Calculated properties

- thermal ALD of IrAl on Al/Ir-terminated IrAl(110) from Ir(acac)3, then Al(N(CH3)2)3, then H2, doses: 10 Pa for 2 s then 100 Pa for 10 s then 100 Pa for 10 s, with 5 s purges, acac: acetylacetonate: a mean-field microkinetic model on optB88-vdW//rev-vdW-DF2 (worse than guessing on published processes) (remark: this model missed its lab check; the model has no sink for the precursor's carbon, so any that stays limits growth; no growth of IrAl, with solid Al2O3 favoured; that may be false, as this functional puts deposition too far uphill) net Al growth per cycle (100 °C) 0.00 atoms/nm², net Ir growth per cycle (100 °C) 0.00 atoms/nm²
- RhAl-on-RhAl(110) thermal ALD (Al/Rh-terminated starting surface, Rh(CH2CHCH2)3 pulse, then Al(CH3)3 pulse, then H2 pulse), doses: 10 Pa for 2 s then 100 Pa for 10 s then 100 Pa for 10 s, with 5 s purges: a mean-field microkinetic model on r2SCAN+rVV10//rev-vdW-DF2 (worse than guessing on published processes) (remark: this model missed its lab check; the model has no sink for the precursor's carbon, so any that stays limits growth; self-limited growth) net Al growth per cycle (300 °C) 1.7 atoms/nm², net Rh growth per cycle (300 °C) 1.7 atoms/nm²
- Ta(N(CH3)2)5/AlI3/H2 thermal ALD of Al3Ta on Al-terminated Al3Ta(110), doses: 10 Pa for 2 s then 100 Pa for 10 s then 100 Pa for 10 s, with 5 s purges: a mean-field microkinetic model on optB88-vdW//rev-vdW-DF2 (worse than guessing on published processes) (remark: this model missed its lab check; the model has no sink for the precursor's carbon, so any that stays limits growth; saturation is unsure, as dense layers rebuild the surface; no growth of Al3Ta, with solid TaC favoured; that may be false, as this functional puts deposition too far uphill; not yet steady) net Al growth per cycle (200 °C) -0.022 atoms/nm², net Ta growth per cycle (200 °C) 0.00 atoms/nm², net Al growth per cycle (300 °C) -0.026 atoms/nm², net Ta growth per cycle (300 °C) 0.00 atoms/nm², net Al growth per cycle (400 °C) 0.00 atoms/nm², net Ta growth per cycle (400 °C) 0.00 atoms/nm²
- thermal ALD of TiAl on Al-terminated γ-TiAl(110) from TiBr4, then Al(CH3)2Cl, then H2, doses: 10 Pa for 2 s then 100 Pa for 10 s then 100 Pa for 10 s, with 5 s purges: a mean-field microkinetic model on RPBE//rev-vdW-DF2 (worse than guessing on published processes) (remark: this model missed its lab check; saturation is unsure, as dense layers rebuild the surface; etching, with solid C favoured; that may be false, as this functional puts deposition too far uphill; the amount may depend on the film's assumed reach; etching may be this functional's error) net Al growth per cycle (300 °C) -7.5 atoms/nm², net Ti growth per cycle (300 °C) -7.5 atoms/nm²
- thermal ALD of Al3Ti on Al-terminated Al3Ti(110) from Ti(CH3)2Cp2, then Al(CH3CH(CH2)CH3)3, doses: 10 Pa for 2 s then 100 Pa for 10 s, with 5 s purges: a mean-field microkinetic model on optB88-vdW//rev-vdW-DF2 (worse than guessing on published processes) (remark: this model missed its lab check; the model has no sink for the precursor's carbon, so any that stays limits growth; the cycles deposit an excess of the co-reactant's metal, with solid C favoured; the co-reactant alone keeps depositing its own metal) net Al growth per cycle (200 °C) 1.4 atoms/nm², net Ti growth per cycle (200 °C) 0.00 atoms/nm², net Al growth per cycle (300 °C) 75 atoms/nm², net Ti growth per cycle (300 °C) 0.00 atoms/nm², net Al growth per cycle (400 °C) 520 atoms/nm², net Ti growth per cycle (400 °C) 0.00 atoms/nm²
- thermal ALD of RuAl on Al-terminated RuAl(100) from RuCp2, then AlCl3, then H2, doses: 10 Pa for 2 s then 100 Pa for 10 s then 100 Pa for 10 s, with 5 s purges: a mean-field microkinetic model on RPBE//rev-vdW-DF2 (worse than guessing on published processes) (remark: this model missed its lab check; the model has no sink for the precursor's carbon, so any that stays limits growth; no growth of RuAl; that may be false, as this functional puts deposition too far uphill) net Al growth per cycle (100 °C) 0.00 atoms/nm², net Ru growth per cycle (100 °C) 0.00 atoms/nm², net Al growth per cycle (200 °C) 0.00 atoms/nm², net Ru growth per cycle (200 °C) 0.00 atoms/nm², net Al growth per cycle (300 °C) 0.00 atoms/nm², net Ru growth per cycle (300 °C) 0.00 atoms/nm²
- Co(iPr-DAD)2/Al(CH3)2Cl/H2 thermal ALD process for CoAl on Al/Co-terminated CoAl(110), doses: 10 Pa for 2 s then 100 Pa for 10 s then 100 Pa for 10 s, with 5 s purges, iPr-dad: 1,4-diisopropyl-1,4-diazabutadiene: a mean-field microkinetic model on rev-vdW-DF2 (worse than guessing on published processes) (remark: this model missed its lab check; the model has no sink for the precursor's carbon, so any that stays limits growth; no growth of CoAl, with solid AlN favoured; that may be false, as this functional puts deposition too far uphill; not yet steady) net Al growth per cycle (200 °C) 0.013 atoms/nm², net Co growth per cycle (200 °C) 0.013 atoms/nm²
- thermal ALD of Al3Sc on Al/Sc-terminated Al3Sc(111) from ScCl3, then AlH(CH3)2, doses: 10 Pa for 2 s then 100 Pa for 10 s, with 5 s purges: a mean-field microkinetic model on RPBE//rev-vdW-DF2 (worse than guessing on published processes) (remark: this model missed its lab check; saturation is unsure, as dense layers rebuild the surface; the cycles deposit an excess of the co-reactant's metal, off the film's composition, with solid C favoured; the co-reactant alone keeps depositing its own metal) net Al growth per cycle (400 °C) 3400 atoms/nm², net Sc growth per cycle (400 °C) 0.52 atoms/nm²
- NiAl-on-NiAl(110) thermal ALD (Al/Ni-terminated starting surface, Ni(CO)4 pulse, then Al(CH3)2Cl pulse, then H2 pulse), doses: 10 Pa for 2 s then 100 Pa for 10 s then 100 Pa for 10 s, with 5 s purges: a mean-field microkinetic model on optB88-vdW//rev-vdW-DF2 (worse than guessing on published processes) (remark: this model missed its lab check; growth from the precursor alone may be false; the model has no sink for the precursor's carbon, so any that stays limits growth; unlimited, CVD-like growth from an endless supply of gas, off the film's composition; the precursor alone deposits more if its residues can form a compound) net Al growth per cycle (300 °C) 16 atoms/nm², net Ni growth per cycle (300 °C) 2500 atoms/nm², net Al growth per cycle (400 °C) 180 atoms/nm², net Ni growth per cycle (400 °C) 970 atoms/nm²
- thermal ALD of CuAl2 on Al-terminated θ-CuAl2(001) from Cu(dmap)2, then AlH3(N(CH3)3), doses: 10 Pa for 2 s then 100 Pa for 10 s, with 5 s purges, dmap: 1-dimethylamino-2-propoxide: a mean-field microkinetic model on optB88-vdW//rev-vdW-DF2 (worse than guessing on published processes) (remark: this model missed its lab check; the precursor already loosens a ligand as it lands; the model has no sink for the precursor's carbon, so any that stays limits growth; some by-products' volatility is assumed; saturation is unsure, as dense layers rebuild the surface; the cycles deposit an excess of the co-reactant's metal, with solid Al2O3 favoured; the co-reactant alone keeps depositing its own metal) net Al growth per cycle (400 °C) 5e+06 atoms/nm², net Cu growth per cycle (400 °C) 0.00 atoms/nm²